rhombohedral La2BiTe (11-20) (R-3m), 9.2 Å thick film by PBEsol → surface energy 0.89 J/m2
beta-NaBH4 (P42/nmc), substitutional aluminum on the boron site (AlB), sublattice concentration 1/8 by AM05 (remark: doubtful: it includes the strain energy of another functional's geometry) → substitution energy 1.71 eV